Computed values

## O at the Σ7 symmetric tilt GB with (321) boundary plane and [-111] rotation axis in fcc Ir, substituting on the most open Ir site, one solute atom per 0.83 nm²
r²SCAN results
remark: this method missed its lab check
impurity segregation energy with respect to the substitutional position in bulk Ir (negative = attractive): -1.12 eV